{"formula": "ClI₂Na₃", "sg": "Imm2, no. 44", "xc": "DFT (PBEsol)", "bulk modulus K [GPa]": 12}
{"formula": "Co₇Ti", "sg": "Fm-3m, no. 225", "xc": "DFT (LDA)", "bulk modulus K [GPa]": 227}
{"formula": "AgCdLiS₄Si", "sg": "I-4, no. 82", "xc": "MACE-MPA-0 (machine-learned potential)", "bulk modulus K [GPa]": 45}
{"formula": "MgO₃Zn₂", "sg": "P3m1, no. 156", "xc": "DFT (PBEsol)", "bulk modulus K [GPa]": 136}
{"formula": "Al₆Ga₂Mn", "sg": "P-62m, no. 189", "xc": "DFT (PBEsol)", "bulk modulus K [GPa]": 92}
{"formula": "CdHfPd₂", "sg": "Fm-3m, no. 225", "xc": "DFT (LDA)", "bulk modulus K [GPa]": 176}
{"formula": "Ba2ZnUO6", "sg": "Fm-3m", "xc": "DFT (PBEsol)", "bulk modulus K [GPa]": 122}
{"formula": "Co₂IrSi₄W₂", "sg": "P3m1, no. 156", "xc": "PET-OMat-S (machine-learned potential)", "bulk modulus K [GPa]": 184}
{"formula": "La₂PdPt", "sg": "Pmc2₁, no. 26", "xc": "PET-OMat-S (machine-learned potential)", "bulk modulus K [GPa]": 76}
{"formula": "OZr₃", "sg": "P6₃22, no. 182", "xc": "DFT (PBEsol)", "bulk modulus K [GPa]": 144}
{"formula": "UAsS", "sg": "P4/nmm", "xc": "PET-OMat-S (machine-learned potential)", "bulk modulus K [GPa]": 91, "experiment": "bulk modulus = 105 GPa"}
{"formula": "RuSn₂", "sg": "I4/mcm, no. 140", "xc": "DFT (PBEsol)", "bulk modulus K [GPa]": 137}
{"formula": "Li2CdSiS2Se2", "sg": "Pc", "xc": "SevenNet-l3i5 (machine-learned potential)", "bulk modulus K [GPa]": 36}
{"formula": "cubic Laves phase W₂Zr", "xc": "DFT (r2SCAN)", "bulk modulus K [GPa]": 224}
{"formula": "AgCuGeHgTe₄", "sg": "Ama2, no. 40", "xc": "PET-OMat-S (machine-learned potential)", "bulk modulus K [GPa]": 40}
{"formula": "Bi₄CoRh₃S₄", "sg": "R3, no. 146", "xc": "PET-OMat-S (machine-learned potential)", "bulk modulus K [GPa]": 108}